Within optB88-vdW, Al2SiO4(OH)2 (space group Pnma) is found to have a bulk modulus of 155 GPa.
Within r²SCAN+rVV10, rock salt silver monochloride (space group #225) is found to have a bulk modulus of 56 GPa. In the lab, AgCl (Fm-3m) shows a bulk modulus of 44.1 GPa.